| formula | space group | system | theory | formation energy [eV per atom] | experiment |
|---|---|---|---|---|---|
| scheelite-type PbWO4 | I41/a | started as I41/a | MS-B86bl | -1.72 | formation enthalpy = -1121.3 kJ/mol (tetragonal, 298 K) |